Computed values

Calculations on an In atom (neighbours O at 2.10, 2.11, 2.16, 2.19 and 2.25 Å; nearest metal Zn at 3.18 Å; 3.46 Å from the defect) at an O vacancy (charge +1; the missing O was bonded to 3 Ga; nearest metals Ga at 1.9 Å, Ga at 1.9 Å, Ga at 2.2 Å, Ga at 2.9 Å and Zn at 3.4 Å) in melt-quenched amorphous InGaZnO$_{4}$ (quench rate 3 K/ps) with HSE06 on r2SCAN geometries (remark: a learned potential made the glass; this form is never the stable one in HSE06) yield a s contribution to the local spin moment in the PAW sphere of -0.001 electrons, a p component of the local spin magnetization in the PAW sphere of -0.001 electrons and a net spin of d character in the atom's projector augmented-wave sphere of 0.000 electrons.